When PdCu2Sn4 (space group R-3m) is calculated with DFT (r2SCAN), the density of states within about 0.2 eV of the Fermi level is 0.350 states/eV per atom.

We ran hybrid DFT (HSE06) on BaCuSb (space group P63/mmc) and found that its calculated smallest direct gap is 0.644 eV.

When SrHg2Ga2 (space group P4/nmm) ((110) plane strained biaxially by -1%) is calculated with DFT-PBEsol, the energy relative to the unstrained cell is 1.796 meV/atom and the mean in-plane stress, positive in tension is -1.039 GPa.

When Sr2OTe (space group P4/nmm) is calculated with DFT-PBEsol, the electron effective mass is 0.34 electron masses.